DFT results

We ran hybrid DFT (HSE06) on the (100) surface of NiAg2Al4 (space group I4mm) (5.7 Å film) (remark: doubtful: the cells may differ in a second way, such as a distortion that only some of them made, so their differences needn't come from the stated change) and found that its average DOS within approximately ±0.2 eV of the Fermi level is 0.307 states/eV per atom. When orthorhombic CsRbMgMnF6 (space group Pmmm) is calculated with DFT (PBEsol), the formation energy from the elements is -2.89 eV atom⁻¹. We ran DFT (r2SCAN) on monoclinic Ba3SrAg4As2Sb2 (space group Cm) and found that its mean interatomic distance between barium and its 12 nearest neighbouring atoms is 3.557 Å and its mean interatomic distance between strontium and its 12 nearest neighbouring atoms is 3.495 Å. When the (11-20) face of rhombohedral CaLa2P (space group R-3m) (t_film = 8.0 Å) is calculated with DFT (PBEsol), the E_vac − EF is 2.80 eV. We ran DFT (LDA) on a neutral magnesium vacancy (next to 12 Mg, 1 Ni and 1 Sr) in monoclinic SrMg11Ni (space group C2/m) (cell size N_atoms = 52) and found that its average DOS within approximately ±0.4 eV of the Fermi level is 0.554 states/eV per atom. We ran DFT (PBEsol) on tetragonal rubidium hexachlorotellurate (space group I4/m) and found that its εs is 8.7. When the (010) surface of TiFeSi (space group Pnma) (9.7 Å film) is calculated with DFT (LDA) (remark: doubtful), the E_vac − EF is 4.86 eV. When the (100) face of tetragonal ordered In0.2Al0.8Sb (space group I-4m2) (t_film = 6.6 Å) is calculated with WC (remark: doubtful: the gap is so narrow that the bands may be crossed or inverted), the calculated electronic band gap is 0.02 eV. We ran PET-OMat-S (machine-learned potential) on the (110) surface of Hf5VRu4 (space group P4/mmm) (6.8 Å film) and found that its surface energy γ is 2.04 J/m². We ran r2SCAN+D3(BJ) on a two-dimensional structure of monoclinic scandium tantalate (space group P2/m) (3L) and found that its freestanding-film absorptance A(589 nm) is 0.000 % and its freestanding-film absorptance A(193 nm) is 20.87 %. When nitrogen incorporated on the carbon sublattice in hexagonal Nb2AuC (space group P6_3/mmc) (site fraction 1/8) is calculated with DFT (LDA), the average DOS within approximately ±0.4 eV of the Fermi level is 0.542 states/eV per atom. We ran rVV10 on triclinic BaRh2F12 (space group P-1) and found that its average volume per atom is 13.8 Å3/atom. We ran optB88-vdW on phosphorus incorporated on the selenium sublattice (3-fold site) in rhombohedral LaRh6Se8 (space group R-3) (site fraction 1/16) and found that its average DOS within approximately ±0.4 eV of the Fermi level is 0.487 states/eV per atom. When the (010) surface of SrS2 (space group C2/c) (4.5 Å film) is calculated with hybrid DFT (HSE06), the surface energy γ is 0.60 J/m². We ran optB86b-vdW+U+SOC on cubic dysprosium dihydride and found that its calculated electronic band gap is 0.00 eV. We ran DFT (r2SCAN) on triclinic Hf4AlGaS (space group P-1) and found that its formation energy from the elements is -0.76 eV atom⁻¹. When platinum incorporated on the gold sublattice in orthorhombic AuCu4Sn3 (space group Pmm2) (site fraction 1/4) is calculated with DFT (PBEsol), the average DOS within approximately ±0.4 eV of the Fermi level is 0.424 states/eV per atom. We ran PET-OMat-S (machine-learned potential) on a neutral palladium vacancy in monoclinic Na2PdO3 (space group C2/m) (36-atom host supercell, chemical potentials taken from the elemental phases) and found that its formation enthalpy is 5.12 eV. We ran rVV10 on a sheet of SiSe2 (space group P-4m2) (1 layer) and found that its ionization potential is 4.88 eV. We ran PET-OMAD-S (machine-learned potential) on cubic ScAuAgGa (space group F-43m) and found that its modulus of rigidity (Hill average) is 15.74 GPa, its Hill-averaged Young's modulus is 45.00 GPa, its single-crystal elastic constant C11 is 108.7 GPa, its single-crystal elastic constant C12 is 103.9 GPa, its single-crystal elastic constant C44 is 41.69 GPa and its VRH Poisson's ratio is 0.429. When a neutral Pt vacancy (site 2 of 4) in Ta2Pt9Al (space group P4/mmm) (24-atom cell, from the pure elements) is calculated with DFT (PBEsol), the formation enthalpy is 1.92 eV. When the (11-20) face of rhombohedral cesium hexafluoroaurate (space group R-3m) (t_film = 16.1 Å) is calculated with HSE12, the CBM depth below vacuum is 5.77 eV. When hafnium incorporated on the tantalum sublattice (site 2 of 3) in trigonal Ti3Ta3V2C4 (space group P3m1) (site fraction 1/12) is calculated with DFT (PBEsol), the substitution energy is -0.06 eV. We ran rigid-ion Morse (force field) on orthorhombic ordered Mg0.2Zn0.8O (space group Immm) and found that its lowest zone-centre optic mode frequency (negative when imaginary) is 135.6 cm-1.